When Ru2Sm5 in C2/c is calculated with PBE (remark: 4f moments left out), the net magnetic moment μ is 0.00 μB per atom.

We ran r2SCAN on BeNi3Sc3Si2 in P-62m and found that its net magnetic moment μ is 0.00 μB per atom.

When tantalum(V) iodide in C2/m is calculated with r2SCAN+rVV10, the net magnetic moment μ is 0.00 μB per atom.

We ran r2SCAN on Sb6O13 in Imm2 and found that its net magnetic moment μ is 0.00 μB per atom.

When SrSiAsP in I212121 is calculated with r2SCAN+rVV10, the net magnetic moment μ is 0.00 μB per atom.

We ran r2SCAN+U on TiAlGdCaO6 in Pc (remark: the magnetic order is undecided) and found that its net magnetic moment μ is 0.70 μB per atom.

We ran r2SCAN+rVV10 on NbInTl2Te4 in I-42m and found that its net magnetic moment μ is 0.00 μB per atom.

We ran r2SCAN+U on VRb2F4 in I4/mmm and found that its net magnetic moment μ is 0.00 μB per atom.

When InMg4LaCa4 in P4/m is calculated with PBE, the net magnetic moment μ is 0.00 μB per atom.

We ran r2SCAN on CuMg3Li2As3 in P3m1 and found that its net magnetic moment μ is 0.00 μB per atom.

When CaBe(CO3)F2 in Pm is calculated with r2SCAN, the net magnetic moment μ is 0.00 μB per atom.

We ran r2SCAN+U on MnCoF4 in Pm and found that its net magnetic moment μ is 0.11 μB per atom.

When Ba2BO6N in P21/m is calculated with r2SCAN, the net magnetic moment μ is 0.00 μB per atom.

We ran r2SCAN on BaCO3 in Pmmn and found that its net magnetic moment μ is 0.00 μB per atom.

When Lu3FeO6 in Amm2 is calculated with r2SCAN, the net magnetic moment μ is 0.00 μB per atom.

When IrLaK2O6 in Fm-3m is calculated with r2SCAN, the net magnetic moment μ is 0.20 μB per atom.